Simulation summary

Task: estimate the VASP (mBJ) result for a layer of Al3InAs4 1.4 micrometers thick with 3 × 10¹⁶ dopants per cubic centimeter.
Answer: VBR 51.3 V, impact ionisation threshold for electrons 3.15 eV and electron drift velocity under breakdown conditions 0.524 10⁷ cm/s